[DFT (PBE)] ordered SnSe0.75S0.25 (Pm-3m), on the lattice of Pb4Se3S: isotropic shear modulus μ (Hill approximation) = 24.44 GPa, modulus of elasticity (Hill average) = 59.64 GPa, stiffness matrix element C11 = 83.99 GPa, stiffness matrix element C12 = 11.24 GPa, stiffness matrix element C44 = 18.64 GPa, VRH Poisson's ratio = 0.220